First-principles data

HSE06 predicts that Bi on Si's site next to interstitial N in diamond cubic Si [Fd-3m] (charge +1, spin 1/2, about Cs symmetry, nucleus: Bi with 4 Si at 2.64 to 2.77 Å, part of the defect, 3.38 Å from the atom with the most spin) (remark: sensitive to the k-mesh; the isotropic part lacks core polarization) has a principal ²⁰⁹Bi hyperfine value (smallest in size) of 3415 MHz, a principal ²⁰⁹Bi hyperfine value (middle in size) of 3537 MHz and a principal ²⁰⁹Bi hyperfine value (largest in size) of 3673 MHz.